Calculated properties

[rev-vdW-DF2] dissociation of adsorbed SiClI3 into SiClI2* and I* on Si-terminated NiSi2(111): breaking Si-I bond distance at the TS = 2.79 angstrom, ν‡ (magnitude of the imaginary frequency, fixed slab) = 59 1/cm, net Bader charge of the adsorbate at the transition state = -0.36 e, ZPE difference between transition state and initial state = -0.03 eV
[rev-vdW-DF2] dissociation of adsorbed SiICH3 into SiCH3* and I* on Si-terminated Mo3Si(110): breaking Si-I bond distance at the TS = 2.96 angstrom, ν‡ (magnitude of the imaginary frequency, fixed slab) = 93 1/cm, net Bader charge of the adsorbate at the transition state = -0.23 e, ZPE difference between transition state and initial state = -0.01 eV
[rev-vdW-DF2] elementary step SiF2I* + * → SiF2* + I* on tetragonal WSi2(112) with Si termination (remark: the saddle has no imaginary mode on a rigid slab; the surface itself rearranges): breaking Si-I bond distance at the TS = 3.08 angstrom, net Bader charge of the adsorbate at the transition state = -0.47 e, ZPE difference between transition state and initial state = -0.02 eV
[rev-vdW-DF2] reaction SiI* → I* + Si* on Ru/Si-terminated CsCl-type RuSi(110): breaking Si-I bond distance at the TS = 2.85 angstrom, ν‡ (magnitude of the imaginary frequency, fixed slab) = 20 1/cm, net Bader charge of the adsorbate at the transition state = 0.16 e, ZPE difference between transition state and initial state = -0.02 eV